{"compound": "hexagonal CoNiGe", "space_group": "P-62m, #189", "method": "r2SCAN", "ΔE_f [eV per atom]": 0.0}